First-principles data

HSE06 run on RbK2Tl3I6 (C2/m, #12) finished: formation energy = -1.24 eV per atom
rev-vdW-DF2 run on PNO2F6 (C2/m, #12), +1% biaxial strain in the (001) plane finished: volume = 11.9 Å³ per atom